Q: What does PBEsol give for Cs2HgSe (No. 123) (P4/mmm ordering, 33% unlike pairs)?
A: The crystallographic density Dx is 5.862 g/cm³ and the average nearest-neighbour interatomic distance is 3.593 Å.

Q: What does LDA give for CdI2-type MgI2 (P-3m1)?
A: The electron effective mass is 0.42 mₑ.

Task: estimate the LDA result for La2Ag3Cu3Al4 (No. 38) (+1.6% uniaxial strain parallel to [010]).
Answer: N(E) within ~0.4 eV of EF 0.458 states/eV per atom

Task: estimate the PBE result for GeSiO4 (No. 166).
Answer: formation energy -2.14 eV per atom

Task: estimate the PBEsol result for Pd2SbHg (Fm-3m) (remark: doubtful).
Answer: mean Fermi velocity ⟨vF⟩ 7.775 10⁵ m/s

Task: estimate the PBEsol result for CoPt2Ni (No. 65) ((100) in-plane biaxial strain of +1.5%) (remark: not the ground state).
Answer: V/N 13.1 Å^3/atom

Q: What does r2SCAN give for ZnFeNiO4 (No. 74) ((100) in-plane biaxial strain of +1%)?
A: The computed band gap Eg is 0.00 eV.

Task: estimate the r2SCAN result for In5AlAs6 (No. 8) (+1.5% uniaxial strain parallel to [100]).
Answer: V/N 27.7 Å^3/atom